{"formula": "CoGeTe", "sg": "P21/c", "case": "(010) surface, no spin", "xc": "r²SCAN+rVV10", "surface energy [J/m^2]": 1.36}
{"formula": "Ag₆SiO₈S", "sg": "I4₁/amd, no. 141", "case": "(1 1 2) slab", "xc": "r²SCAN+rVV10", "surface energy [J/m^2]": 0.76}
{"formula": "ordered BeSe₀.₅S₀.₅", "sg": "I-42d, no. 122", "case": "(1 1 0) slab", "xc": "DFT (r2SCAN)", "surface energy [J/m^2]": 0.62}
{"formula": "dimolybdenum boride (Mo₂B)", "sg": "I4/m, no. 87", "case": "(2 1 1) slab", "xc": "DFT (r2SCAN)", "surface energy [J/m^2]": 3.05}
{"formula": "FeGeSi", "sg": "Cmce", "case": "(101) surface, no spin", "xc": "DFT (r2SCAN)", "surface energy [J/m^2]": 1.47}
{"formula": "Li2BaGeS4", "sg": "I-42m", "case": "(101) surface", "xc": "DFT (r2SCAN)", "surface energy [J/m^2]": 0.58}
{"formula": "FeSi₃", "sg": "P2₁/m, no. 11", "case": "(1 0 0) slab, no spin", "xc": "DFT (r2SCAN)", "surface energy [J/m^2]": 1.58}
{"formula": "digallium pentatelluride (Ga₂Te₅)", "sg": "Pnnm, no. 58", "case": "(0 3 1) slab", "xc": "r²SCAN+rVV10", "remark": "perhaps lowered by a distortion", "surface energy [J/m^2]": 0.37}
{"formula": "Sc2Cd2O", "sg": "P-3m1", "case": "(01-12) surface", "xc": "r²SCAN+rVV10", "surface energy [J/m^2]": 1.17}
{"formula": "ordered Rb₀.₅K₀.₅BiO₃", "sg": "Fm-3m, no. 225", "case": "(1 1 0) slab", "xc": "DFT (r2SCAN)", "surface energy [J/m^2]": 0.87}
{"formula": "orthorhombic tungsten monoboride", "case": "(0 1 0) slab", "xc": "DFT (r2SCAN)", "surface energy [J/m^2]": 2.61}
{"formula": "CdAuCs₆", "sg": "Amm2, no. 38", "case": "(1 1 1) slab", "xc": "r²SCAN+rVV10", "surface energy [J/m^2]": 0.13}